Simulation summary

Free holes in BeZnGe₂As₄ (space group I4̄2m) was studied in r2SCAN+SOC (remark: The undoped crystal's own electrons and holes change the coefficient by 10 μV/K or more up to 10¹⁹ per cm³ at 300 K, up to 10²⁰ at 600 K and up to 10²⁰ at 900 K, and the second set's often at heavier doping and lower temperature too. Those values, of which some even have their sign reversed, hang on the gap, and on giving electrons and holes the same relaxation time. r2SCAN can close a real gap. HSE06 gives these bands a gap of 0.37 eV), where its Seebeck coefficient at 300 K (doping 1e+18 per cm³) equals -37 μV/K, its Seebeck coefficient at 300 K (doping 1e+19 per cm³) equals 147 μV/K, its Seebeck coefficient at 300 K (doping 1e+20 per cm³) equals 98 μV/K and its Seebeck coefficient at 300 K (doping 1e+21 per cm³) equals 37 μV/K.
Free holes in Sr₂SiS₄ (space group P2₁/m) was studied in r2SCAN+SOC, where its Seebeck coefficient at 300 K (doping 1e+18 per cm³) equals 602 μV/K, its Seebeck coefficient at 300 K (doping 1e+19 per cm³) equals 405 μV/K, its Seebeck coefficient at 300 K (doping 1e+20 per cm³) equals 215 μV/K and its Seebeck coefficient at 300 K (doping 1e+21 per cm³) equals 59 μV/K.